DFT results

## chlorine-terminated silicon (111) with one chlorine atom on each outermost silicon atom, surface Si atom (bonded to Cl and 2 Si, and to O of the adsorbate; 1.8 Å below the adsorbate-free surface's top heavy atom) beside reacted H2O2 (split into H2O (with no bond to the surface) and O (on Si)), coverage 0.87 per nm²
r2SCAN on r2SCAN+rVV10 geometries results
remark: other products may be lower
Bader charge of Si (ground state): 1.57 e
Bader charge of Si (with the core hole, counting its charge): 0.65 e

## Si0.5Ge0.5(100)-(2×1):Cl with one Cl per dimer atom, surface Si atom (bonded to Cl, Si and Ge, and to 2 F of the adsorbate; 1.7 Å below the adsorbate-free surface's top heavy atom) beside reacted XeF2 (split into Xe (with no bond to the surface), F (on Ge and Si) and F (on Si)), coverage 0.82 per nm²
r2SCAN on r2SCAN+rVV10 geometries results
remark: one random arrangement of the alloy; other products may be lower
Bader charge of Si (ground state): 2.08 e
Bader charge of Si (with the core hole, counting its charge): 1.36 e